Calculations on H-covered RuAl(100) surface with Al termination (atomic H adlayer) (surface cell area 1.07 nm²) with rev-vdW-DF2 (remark: lies above a mixture of thinner and denser layers in rev-vdW-DF2) yield a work function Φ at 14.9 nm⁻² of 5.46 eV and a mean atoms-in-molecules (Bader) net charge per adsorbate at 14.9 per square nanometre of -0.54 e.
Calculations on the aqueous cleavage of the Hf-O bond of Hf(OH)3-OAl(OH)2(H2O) (a cluster model of doped or mixed HfO2) by acid hydrolysis with H3O⁺ (3 more waters included explicitly, 1 mol dm⁻³ etchant, proceeds by hydrolysis) with ωB97M-V/SMD//B3LYP-D4 (remark: this method missed its lab check; includes the metal's uptake of water; the metal may hold too few waters; forms with a further bridge, which can be much lower, were left out) yield an electronic energy of the pre-reaction complex with respect to the separated reactants of -168.4 kJ/mol, a relative electronic energy of the Hf–O cleavage transition state (separated reactants as zero) of -133.4 kJ/mol and an electronic energy of the product complex relative to the isolated reactants of -152.4 kJ/mol.
Calculations on a shorted capacitor of tetragonal (P4mm) BaTiO3 (001) between SrO-ended SrRuO3(001) electrodes (17 cation planes thick, ending in TiO2, at -0.6% biaxial strain, cubic perovskite SrRuO3 strained to fit the film, abrupt single-domain model) with RPBE on r2SCAN+rVV10 geometries (remark: the same calculation in r2SCAN+rVV10 missed its lab check; sensitive to spin; a band edge may be pinned at the Fermi level; includes any change in the interface's bonding) yield a change in the interfacial barrier EC − EF on ferroelectric switching (P away from minus toward the electrode) of 0.82 eV.
Calculations on gaseous Y(NH2)⁺ (doublet, cation of: amidoyttrium) with ωB97X-D3(BJ) yield a ZPE of 0.640 eV.
Calculations on Si-terminated fluorite CoSi2(111) with an ordered adlayer of one O atom per primitive surface cell (surface termination: first layer 0.77 Å above second layer ((Co)), primitive in-plane cell) with r2SCAN meta-GGA (remark: the layer's order was imposed) yield an average Co–O bond length between deposited atoms and the substrate of 2.00 Å and an average Si–O bond length between deposited atoms and the substrate of 1.59 Å.
Calculations on an O atom (bonded to 3 Hf at 2.05 to 2.19 Å; 5.4 Å from the defect's centre; 4.1 Å into the amorphous HfO2 from the interface) at an O vacancy with added 2 F (charge 0; 0.8 Å into the amorphous HfO2 from the interface) in a stack of a-HfO2/a-InGaZnO4 stack with r2SCAN ΔSCF on HSE06 geometries (remark: atoms' shifts narrowly missed their lab check; one small model of the interface; includes a wider rearrangement of the stack; atoms move off their sites; the band offset between the layers probably has the wrong sign) yield an O 1s BE shift (reference: mean peak position inside the amorphous InGaZnO4, defect absent) of -1.22 eV.
With HSE06 on r2SCAN geometries, we obtain for the (111) CTB in BAs (F-43m, #216) (rotation twin, 2% biaxial tensile strain in the plane, repeat distance 36 Å) (remark: not checked against measurements; a shift away from the gap comes only from the repetition) a computed BGN of -0.033 eV, a VBM shift relative to the perfect crystal of -0.008 eV and a CBM shift relative to the perfect crystal of 0.025 eV.
With LAK on r2SCAN geometries, we obtain for an O vacancy (charge +1; the missing O was bonded to 2 Ga and 2 Zn; nearest metals Ga at 1.9 Å, Zn at 1.9 Å, Zn at 2.5 Å, Zn at 3.0 Å and Ga at 3.1 Å) in amorphous gallium zinc oxide with an atomic Ga:Zn ratio of 1:1 (remark: not checked against measurements; a learned potential made the glass; this form is never the stable one in HSE06) a standard deviation of the complete electron paramagnetic resonance line shape from hyperfine coupling to indium, gallium and hydrogen nuclei of 38.4 mT, a root-mean-square width of the entire electron spin resonance spectrum arising from indium, gallium and hydrogen hyperfine interactions (neglecting the nucleus that broadens it most) of 6.5 mT and a spin PR (fraction of the ~160-atom supercell) of 0.059.
Calculations on the reaction H2* + O* → OH* + H* on Ru(0001) precovered with 7.9 O per nm² (surface cell area 1.02 nm²) with r2SCAN+rVV10//rev-vdW-DF2 (remark: the same calculation in rev-vdW-DF2 missed its lab check on clean surfaces' barriers) yield an activation barrier with respect to the separately adsorbed reactants of 0.75 eV, an activation energy of the reverse reaction from the separately adsorbed products of 1.00 eV and a transition-state destabilization relative to the clean surface, both energies referenced to the gas (positive = less stable) of 0.69 eV.
With RPA@PBEsol//r2SCAN+rVV10, we obtain for adsorption structure of SiCl4 on dehydrated a-SiO2 bearing 1.4 free OH nm⁻² and strained, surface-exposed silicon atoms (molecular adsorption, coverage 0.69 nm⁻²) (remark: not checked against measurements; one small patch, and a learned potential made the glass; the surface is metastable, as it has a lower form; at best metastable, as a reacted form is lower in r2SCAN+rVV10) an adsorption energy, negative when adsorption is favourable of -0.38 eV.
Calculations on wurtzite GaN with 12.5% Sr and 12.5% Ti on the cation sublattice (fully relaxed, single Ga36Sr6Ti6N48 SQS) with HSE06 hybrid DFT (remark: not checked against measurements) yield a static k value perpendicular to the c-axis at fixed strain of 11.51 and a static dielectric constant along c at fixed strain of 13.13.
With harmonic transition-state theory on r2SCAN+rVV10//rev-vdW-DF2, we obtain for CH2CCHC* + O* → CHCCHC* + OH* on Rh(111) (remark: the same calculation in rev-vdW-DF2 missed its lab check on barriers; the slab's lower magnetic state isn't used) a log₁₀(k1/s⁻¹), forward step, per site with θ = 1 for each adsorbed reactant, T = 200 °C of -2.9, a log₁₀(k1/s⁻¹), forward step, per site with θ = 1 for each adsorbed reactant, T = 300 °C of -0.1, a log₁₀(k1/s⁻¹), forward step, per site with θ = 1 for each adsorbed reactant, T = 400 °C of 1.9 and a log10 of the reverse rate coefficient in s⁻¹ per surface site at 300 °C, for unit coverages of the reacting species of 1.0.
With r2SCAN on r2SCAN+rVV10 geometries, we obtain for a surface O atom (bonded to 3 Ga; 2.6 Å below the adsorbate-free surface's top heavy atom) beside intact adsorbed AlMe2Cl on amorphous InGaZnO4 surface at a coverage of 6.9 OH per nm² (areal coverage of 0.86 per square nanometer) (remark: one small patch, and a learned potential made the glass; the surface is metastable, as it has a lower form; a bond of the surface opens) an O Bader charge (ground state) of -1.30 e and a final-state Bader charge of O, including the core-hole charge of -0.79 e.
Calculations on the aqueous conversion of [Pb(C3H2O4)(H2O)3] (distorted seesaw, singlet, ligand bound by 1 carboxyl O) to [Pb(C3H2O4)(H2O)] (trigonal pyramidal, singlet, ligand bound by 2 carboxyl O) (balanced by liquid water; ligand, in any protonation state: malonate) with PBE0-D3(BJ)/SMD//B3LYP-D4 with no outer waters (remark: not checked against measurements) yield a ΔG⦵ at 25 °C of -12.3 kJ/mol.
With rev-vdW-DF2, we obtain for Al(CH3)2ClF adsorbate on Al3Ti(110), Al-terminated a closest Cl(ads)–Al(surf) contact of 2.42 Å, a closest F(ads)–Al(surf) contact of 1.86 Å, an Al–C bond length in the adsorbate of 1.95 Å, an Al–Cl bond length in the adsorbate of 2.32 Å and an Al–F bond length in the adsorbate of 1.82 Å.
Calculations on HfF4 + SiH3N(CH3)2 → Hf(N(CH3)2)F3 + SiH3F (ligand exchange, gas phase) with r2SCAN-D4//ωB97X-D3(BJ) (remark: not checked against measurements) yield a ΔH_rxn at 298 K of 24.5 kJ/mol.
Calculations on scission of chemisorbed RuCl(CO)3 into adsorbed RuCl(CO)2 and adsorbed CO on CsCl-type RuSi(110) with Ru/Si termination with RPBE//rev-vdW-DF2 (remark: this method puts whole depositions too far uphill) yield a reaction energy with each species adsorbed separately of -0.65 eV.
With DD-RSH-CAM + a hydrogenic model with r2SCAN's band mass, we obtain for a gallium-for-zinc substitution in ZnO (zinc oxide) (remark: the host's gap may be too wide; this method missed its lab check) a transition level ε(+1/0) measured from the VBM of 3.91 eV and a transition level ε(+1/0) measured down from the CBM of 0.03 eV. Measurements on ZnO (P63mc) find a defect level below the conduction band of 50 meV, or 0.05 eV (for Ga, donor, Zn site, approximate). Measurements on ZnO (wurtzite, P63mc) find a defect level below the conduction band of 54.6 meV (for Ga, 4.2 K, shallow donor, Zn site).
Calculations on a single Ti atom adsorbed on a free-standing buckled antimonene monolayer with dielectric-dependent range-separated hybrid r2SCAN yield a charge state with the lowest formation energy at midgap EF of 0.00 e, a stable charge state, max. of 1 e and a q_min (stable charge states) of -1 e.
With r2SCAN meta-GGA, we obtain for slip by 1/6[11-2] on (111) in Au (Fm-3m) (under 2% tensile biaxial strain in the plane) (remark: not checked against measurements) an unstable stacking-fault energy, relaxed only along the normal of 128 mJ/m², a fractional slip displacement at the energy maximum, relaxed only along the plane normal of 0.57, a maximum restoring stress, relaxation along the plane normal only of 2.12 GPa and a γ-surface energy at the full slip vector, atoms relaxed only perpendicular to the slip plane of 67.8 mJ/m².
With LDA + Landauer transport, we obtain for the bcc Mo(110) metal-to-metal contact with an interfacial layer of melt-quenched Ti2ON, ca. 10 Å thick (energetically most favorable of 3 small supercell samples, bottom-to-top layer order, in-plane alignment with close-packed rows parallel) (remark: the same calculation in r2SCAN missed its lab check on sharp joins of pure metals; a learned potential made the glass; its magnetic state is unsure) a specific resistance (resistance × area) of 3.71 fΩ m², an average probability of electron reflection of 81.8 % and an area-normalised Landauer conductance, G/A of 0.2207 ×10¹⁵ S/m².
With rev-vdW-DF2, we obtain for pseudomorphic Ta/ML-WS2, where ML denotes a single layer of WS2 (remark: the same calculation in r2SCAN+rVV10 missed its lab check on wetting) a wetting energy per atom for monolayer 1 (relative to unstrained bulk metal, negative if wetting is favorable) of 2.22 eV, an energy change per atom on transferring metal from its unstrained bulk to monolayer 2 of -0.11 eV, an energy change per atom on transferring metal from its unstrained bulk to monolayer 3 of 0.14 eV, a first-monolayer wetting energy per unit area relative to the bulk metal (negative = wetting) of 4.08 J m⁻² and a −E_ads per atom for the first monolayer, relative to free atoms (positive = bound) of 6.03 eV.
Calculations on the aqueous cleavage of the Si-Cl bond of Si(SiH3)3-Cl (a cluster model of silicon after a halogen's etch) by NH3 (3 further explicit waters, etchant at 1 mol/L, associative path) with LC-ωPBE-D3(BJ)/SMD//B3LYP-D4 (remark: this method missed its lab check; the change with temperature is unreliable; rough, as its top isn't a saddle) yield a log10 of the pseudo-first-order Eyring rate constant per bond in s⁻¹ at 80 °C and 1 mol/L etchant of 4.3.
With rev-vdW-DF2//r2SCAN+rVV10, we obtain for acetylacetone (enol) adsorbed on hydroxylated monoclinic HfO2(-111), with 2.3 terminal OH, 2.3 bridging OH and 2.3 H2O per nm² (molecular adsorption, coverage 0.76 nm⁻²) (remark: not checked against measurements; at best metastable, as a reacted form is lower in r2SCAN+rVV10) an adsorption energy, negative when adsorption is favourable of -1.01 eV.
Calculations on individual Sn atom on a substrate-free, vacancy-free h-BN single layer (initial adsorption site, periodic layer of 72 atoms per supercell) with r2SCAN+rVV10 yield a HOMO energy relative to the vacuum level on the atom's side of -4.07 eV and an E_LUMO − E_vac (atom side) of -2.42 eV.
With CCSD(T)//ωB97X-D3(BJ), we obtain for the gas-phase ion-pair formation e⁻ + Ir(allyl)(CO) → Ir(allyl)⁻ + CO⁺ + e⁻ (remark: not checked against measurements) a 0 K thermochemical threshold energy of 15.65 eV.
Calculations on Ni on Si's site in zinc-blende GeSi (F-43m) with r2SCAN meta-GGA (remark: this charge state isn't settled) yield a QTAIM charge of the Ni atom with the defect in the 0 charge state of -0.17 e and a QTAIM charge of the Ni atom with the defect in the -2 charge state of -0.28 e.
Calculations on an In atom (bonded to 6 O; to 5 O without the defect; 3.94 Å from the defect) at an O vacancy (charge +2; the missing O was bonded to 2 In and 1 Zn; nearest metals In at 1.9 Å, Zn at 2.0 Å, In at 2.2 Å, In at 3.0 Å and In at 3.2 Å) in amorphous indium zinc oxide with an atomic In:Zn ratio of 5:1 with HSE06 on r2SCAN geometries (remark: such values missed their lab check, which had only other elements; a learned potential made the glass; the structure isn't a minimum in HSE06) yield a C_Q (e²qQ/h) of ¹¹⁵In of 204 MHz.
Calculations on OsCl3⁺ formation from gas-phase OsCl4 (e⁻ + OsCl4 → OsCl3⁺ + Cl + 2e⁻) with PBE0-D3(BJ)//ωB97X-D3(BJ) (remark: not checked against measurements; a ground state's spin is unsure) yield a 0 K thermochemical threshold energy of 11.64 eV.
With PBEsol + Boltzmann transport with a constant relaxation time, we obtain for Os (P6_3/mmc, #194) (cell and coordinates from the r²SCAN meta-GGA) (remark: the same calculation in r2SCAN missed its lab check on Hall coefficients for a constant mean free path; the mean Hall coefficient's sign depends on the scattering that is assumed) an ordinary Hall coefficient R0 at 295 K in a weak field parallel to a (negative for electron-like carriers) of 0.362 ×10⁻¹⁰ m³/C, a low-field ordinary Hall coefficient RH at 295 K for B ∥ c of -0.065 ×10⁻¹⁰ m³/C and a direction-averaged ordinary low-field Hall coefficient RH at 295 K (negative for electrons) of 0.220 ×10⁻¹⁰ m³/C.
Calculations on the 36 Zn atoms in amorphous InGaZnO_x (In/Ga/Zn molar ratio 1/1/2) (sample 4, generated by quenching, no defect introduced) with HSE06 on r2SCAN geometries (remark: such values missed their lab check; a learned potential made the glass) yield a mean absolute ⁶⁷Zn NQCC (C_Q) over all Zn nuclei of 23.2 MHz, a mean absolute ⁶⁷Zn quadrupolar coupling constant C_Q over the 25 sites coordinated by 4 O atoms of 23.0 MHz and a mean absolute ⁶⁷Zn quadrupolar coupling constant C_Q over the 9 sites coordinated by 5 O atoms of 18.0 MHz.
With rev-vdW-DF2, we obtain for SiH3 on the 0.25 ML fcc-O (2×2) precovered Ir(111) surface (coverage 0.98 per nm², reacted: split into Si (on Ir and O), OH (with O from the surface, unbound) and 2 × H (on Ir), 3 Si-H bonds opened) (remark: not checked against measurements; other products may be lower) an adsorption energy with surface reaction, referenced to the gas-phase molecule (exothermic negative) of -5.75 eV.